Compound	Space group	Case	experiment	Method	Remark	Calculated energy gap [eV]
ZrSiGeO6	P2	-	-	GGA-PBEsol	-	4.46
AgAuHgSiS4	I-4	-	-	PBEsol0	-	1.59
zinc tin nitride	R3m	-	-	PBE0	doubtful: the run may have ended in a false, metastable or unconverged electronic or spin state	0.00
NiPtSi2	Pmn2_1	+3% uniaxial strain along [010], other dimensions held	-	GGA-PBEsol	-	0.00
SnTiPb2O6	Pmm2	+1.5% biaxial strain in the (010) plane, other dimensions held	-	vdW-DF-cx	-	1.52
InAlPSb	Pmm2	+3% shear strain between [010] and [100]	-	LAK	-	0.68
MoO2	Fm-3m	-	-	rev-vdW-DF2	-	0.24
PtTlRbI6	F-43m	on the lattice of RbKPtI6	-	HSE06@PBE	-	0.94
In2CS	P3m1	+2% biaxial strain in the (0001) plane	-	GGA-PBEsol	-	0.00
alpha-quartz silicon(IV) oxide	-	-	band gap = 9.0 eV (quartz, approximate)	DFT-LDA	-	7.11
titanium orthosilicate	F-43m	-	-	HSE06 hybrid DFT	-	5.74
dipotassium tritelluride	Pnma	-	-	PBE0	doubtful: the k-points may have missed a band edge, or a crossing of bands	2.09
silver gallium disulfide	I-42d	on the lattice of AgGaSe2	unstrained AgGaS2 (I-42d): band gap = 2.7 eV (300 K, thermal gap)	WC	-	0.46
Tl3GeF7	P4/mbm	+0.8% biaxial strain in the (001) plane	-	SCAN	-	3.88
Hf2PbSnO6	Amm2	+2% biaxial strain in the (010) plane	-	GLLB-SC	-	4.24
ZrAl6SrO12	C2	-1% biaxial strain in the (100) plane	-	HSE06@PBE	-	5.45